DFT results

Q: What does r2SCAN+rVV10 give for pivalic acid adsorbed on bare Ru(0001) surface (A = 1.01 nm² per cell)?
A: The shortest distance from the molecule's O to the surface's Ru is 2.13 angstrom, the maximum adsorption-induced O–H bond stretching in the molecule is 4 % and the net QTAIM (Bader) charge of the adsorbed species is -0.05 e.